Within PET-OMat-S (machine-learned potential), LiScTe2 in P3m1, trigonal (remark: without LO-TO splitting) is found to have a top zone-centre optical mode of 320 1/cm.

LaZrPO6 in P312 was studied in r²SCAN+D3(BJ)-ATM (remark: without LO-TO splitting), where its top zone-centre optical mode equals 747 1/cm.

Within DFT-HSE06, manganese germanium nitride in P6_3/mmc, hexagonal (on the lattice of CoGeN2) (remark: doubtful; without LO-TO splitting) is found to have a top zone-centre optical mode of 908 1/cm.

sodium ozonide in P2_1, monoclinic was studied in DFT-HSE06 (remark: doubtful: it relaxed to a cell whose proportions differ from the given one's by over 8%; without LO-TO splitting), where its top zone-centre optical mode equals 1135 1/cm.

Zr3S5Se in R3, rhombohedral was studied in DFT (LDA) (remark: without LO-TO splitting), where its top zone-centre optical mode equals 328 1/cm.

Pb2GeSi in P3m1 was studied in DFT-PBEsol (remark: without LO-TO splitting), where its top zone-centre optical mode equals 430 1/cm.

Within DFT-r2SCAN, anatase HfO2 in I41/amd (remark: without LO-TO splitting) is found to have a top zone-centre optical mode of 655 1/cm. As measured, HfO2 (monoclinic, P21/c) has a highest zone-centre phonon of 774 cm⁻¹ (highest Raman-active mode, Raman spectroscopy).

Ca2PdAu in Fm-3m (+0.5% biaxial strain in the (110) plane) was studied in DFT-r2SCAN (remark: without LO-TO splitting), where its top zone-centre optical mode equals 213 1/cm.

ThSiSe in I4/mmm, tetragonal (+1.5% shear strain between [110] and [001]) was studied in PET-MAD-S 1.6 (machine-learned potential) (remark: without LO-TO splitting), where its top zone-centre optical mode equals 286 1/cm.

HZnOF in Pnma, orthorhombic (+3% shear strain between [100] and [010]) was studied in DFT-HSE06 (remark: without LO-TO splitting), where its top zone-centre optical mode equals 3742 1/cm.

Within DFT-r2SCAN, MgV2S6 in C2/m, monoclinic (remark: without LO-TO splitting) is found to have a top zone-centre optical mode of 544 1/cm.

Cd3Zn2S4Se in R3m, rhombohedral (-1.5% uniaxial strain along [11-20], other dimensions held) was studied in DFT-HSE06 (remark: without LO-TO splitting), where its top zone-centre optical mode equals 336 1/cm.

Ru2CuAl in P4mm, tetragonal was studied in DFT-HSE06 (remark: without LO-TO splitting), where its top zone-centre optical mode equals 329 1/cm.

Within DFT-r2SCAN, LaSbS2F2 in Pmn2_1, orthorhombic (+2.25% biaxial strain in the (001) plane, other dimensions held) (remark: without LO-TO splitting) is found to have a top zone-centre optical mode of 386 1/cm.

Sr3Sc2Cu2O5Se2 in I4/mmm, tetragonal was studied in r²SCAN+D3(BJ) (remark: without LO-TO splitting), where its top zone-centre optical mode equals 758 1/cm.

V2PdN in R-3m, rhombohedral was studied in DFT-PBEsol (remark: without LO-TO splitting), where its top zone-centre optical mode equals 668 1/cm.

Within DFT-PBEsol, Mg2AlSn in I4/mmm (remark: without LO-TO splitting) is found to have a top zone-centre optical mode of 240 1/cm.

Within EAM (force field), Fe2Ni3Cu in P4/mmm, tetragonal (remark: without LO-TO splitting) is found to have a top zone-centre optical mode of 300 1/cm.

MgCdSn2P4 in I-4, tetragonal was studied in DFT-r2SCAN (remark: without LO-TO splitting), where its top zone-centre optical mode equals 364 1/cm.

Within MACE-MPA-0 (machine-learned potential), TaRhCoZn in I-4m2, tetragonal (remark: without LO-TO splitting) is found to have a top zone-centre optical mode of 219 1/cm.

Within DFT-HSE06, Ag2GeTeO6 in R3, rhombohedral (remark: without LO-TO splitting) is found to have a top zone-centre optical mode of 715 1/cm.

Within Stillinger-Weber (force field), ordered Hg0.2Zn0.8Te in I-4m2, tetragonal (at 4 GPa) (remark: without LO-TO splitting) is found to have a top zone-centre optical mode of 293 1/cm.

LaCO3F in P-62m, hexagonal (+1.2% shear strain between [0001] and [11-20]) was studied in DFT-PBEsol (remark: without LO-TO splitting), where its top zone-centre optical mode equals 1450 1/cm.

Within DFT-PBEsol, half-Heusler YNiSb (-2.4% biaxial strain in the (001) plane) (remark: without LO-TO splitting) is found to have a top zone-centre optical mode of 222 1/cm.